compound, case, theory, remark, result
*MoCl₄ → *MoCl₃ + *Cl on Mo(321) predosed with aluminum to 5.4 atoms nm⁻², 1.11 nm² cell, r2SCAN+rVV10//rev-vdW-DF2, the same calculation in rev-vdW-DF2 missed its lab check on clean surfaces' barriers; it may split as it lands, activation barrier from the adsorbed reactant 0.14 eV
the reaction MeCpH* → (MeCp)* + H* on Rh(100), MeCpH: 1-methylcyclopentadiene, r2SCAN+rVV10//rev-vdW-DF2, the same calculation in rev-vdW-DF2 missed its lab check, activation barrier from the adsorbed reactant 0.17 eV; energy of the transition state relative to the gas-phase reactant -2.92 eV
the reaction Ir(hfac)(CO)2* → Ir(CF3C(O)CC(CF3)O)(CO)2* + H* on Ir(100), hfac: hexafluoroacetylacetonate, RPBE//rev-vdW-DF2, it probably has a faster way to split, activation barrier from the adsorbed reactant 0.83 eV; energy of the transition state relative to the gas-phase reactant -0.13 eV
"CH₃CH₂OH* → CH₂CH₂OH* + H*, Ru(0001), 1.9 chd nm⁻² precoverage", "1.59 nm² cell, chd: 1,3-cyclohexadiene", optB88-vdW//rev-vdW-DF2, the same calculation in rev-vdW-DF2 missed its lab check on clean surfaces' barriers, activation barrier from the adsorbed reactant 0.88 eV; reverse activation barrier from the separately adsorbed products 0.83 eV